Task: estimate the PBEsol result for Ba₂Zn₂Al (space group C2/m) (remark: without LO-TO splitting).
Answer: highest-frequency Γ mode without LO–TO splitting 233 cm^-1

Task: estimate the PBEsol result for Pd4AgO8 (space group C2/m) (remark: without LO-TO splitting).
Answer: highest-frequency Γ mode without LO–TO splitting 562 cm^-1

Task: estimate the SevenNet-0 (machine-learned potential) result for NaCrSe2 (space group R3m) (remark: without LO-TO splitting).
Answer: highest-frequency Γ mode without LO–TO splitting 227 cm^-1

Task: estimate the MACE-MPA-0+D3(BJ) (machine-learned potential) result for VCdI₄ (space group C2/m) (remark: without LO-TO splitting).
Answer: highest-frequency Γ mode without LO–TO splitting 209 cm^-1

Task: estimate the PET-OMat-S (machine-learned potential) result for Hf3Zn2In (space group P4/mmm) (remark: without LO-TO splitting).
Answer: highest-frequency Γ mode without LO–TO splitting 177 cm^-1

Task: estimate the PBEsol result for ordered Mg₀.₅Zn₀.₅Se (space group Pna2₁) (remark: without LO-TO splitting).
Answer: highest-frequency Γ mode without LO–TO splitting 292 cm^-1

Q: What does PBEsol give for Y₂RuF₂ (space group I4/mmm) (remark: without LO-TO splitting)?
A: The highest-frequency Γ mode without LO–TO splitting is 410 cm^-1.

Q: What does PET-MAD-S 1.6 (machine-learned potential) give for RhAu₃Cu₄ (space group C2/m) (remark: without LO-TO splitting)?
A: The highest-frequency Γ mode without LO–TO splitting is 208 cm^-1.

Task: estimate the PBEsol result for VTaC₂ (space group C2/m) (remark: without LO-TO splitting).
Answer: highest-frequency Γ mode without LO–TO splitting 759 cm^-1

Q: What does MACE-MPA-0 (machine-learned potential) give for MnPd3Al4 (space group P4/mmm) (remark: without LO-TO splitting)?
A: The highest-frequency Γ mode without LO–TO splitting is 296 cm^-1.

Q: What does PBEsol give for Ti6Ir5 (space group Cmmm) (remark: without LO-TO splitting)?
A: The highest-frequency Γ mode without LO–TO splitting is 322 cm^-1.

Task: estimate the PBEsol result for ZrNb₃C₂N₂ (space group P4/mmm) (remark: without LO-TO splitting).
Answer: highest-frequency Γ mode without LO–TO splitting 639 cm^-1

Q: What does PBEsol give for CoCu₂ (space group Fm3̄m) (remark: without LO-TO splitting)?
A: The highest-frequency Γ mode without LO–TO splitting is 260 cm^-1.

Q: What does MACE-MPA-0 (machine-learned potential) give for FePt₅Zn₄ (space group P4/mmm) (remark: without LO-TO splitting)?
A: The highest-frequency Γ mode without LO–TO splitting is 222 cm^-1.

Task: estimate the MACE-MPA-0 (machine-learned potential) result for Ga₂SbS₄ (space group I4/m) (remark: without LO-TO splitting).
Answer: highest-frequency Γ mode without LO–TO splitting 372 cm^-1

Q: What does PBEsol give for Ti₂Pd₂In (space group P4/mbm) (remark: without LO-TO splitting)?
A: The highest-frequency Γ mode without LO–TO splitting is 272 cm^-1.

Q: What does MACE-MPA-0 (machine-learned potential) give for Ti₄C₃Bi (space group R3̄m) (remark: without LO-TO splitting)?
A: The highest-frequency Γ mode without LO–TO splitting is 641 cm^-1.

Q: What does PET-OMAD-S (machine-learned potential) give for Ca₄Al₂N (space group I4₁/amd) (remark: without LO-TO splitting)?
A: The highest-frequency Γ mode without LO–TO splitting is 426 cm^-1.

Q: What does r2SCAN give for Co₂Pd₂Ni₅ (space group C2/m) (remark: without LO-TO splitting)?
A: The highest-frequency Γ mode without LO–TO splitting is 263 cm^-1.

Q: What does PBEsol give for LiTaCoGa (space group F-43m) (remark: without LO-TO splitting)?
A: The highest-frequency Γ mode without LO–TO splitting is 493 cm^-1.

Q: What does MACE-MPA-0 (machine-learned potential) give for Pd₅AgZn₄ (space group P4/mmm) (remark: without LO-TO splitting)?
A: The highest-frequency Γ mode without LO–TO splitting is 181 cm^-1.

Q: What does PBEsol give for Zr₄CSb₂As (space group P3̄m1) (remark: without LO-TO splitting)?
A: The highest-frequency Γ mode without LO–TO splitting is 461 cm^-1.

Task: estimate the MACE-MPA-0 (machine-learned potential) result for TlGaO₂ (space group Ima2) (remark: without LO-TO splitting).
Answer: highest-frequency Γ mode without LO–TO splitting 698 cm^-1

Task: estimate the PET-OMat-S (machine-learned potential) result for Sc₆NiGa₅ (space group Cmmm) (remark: without LO-TO splitting).
Answer: highest-frequency Γ mode without LO–TO splitting 264 cm^-1